First-principles data

Q: What does PBEsol give for NaFe2BiO6 (space group R3) (spins ferromagnetic)?
A: The volume is 10.5 Å³ per atom.

Task: estimate the HSEsol result for Al4AuCuY6 (space group I4/mmm).
Answer: volume 22.6 Å³ per atom